First-principles data

1. wurtzite BP [P63mc], (11-20) slab, 4.8 Å slab: HSE06@PBE E_vac − E_VBM 6.19 eV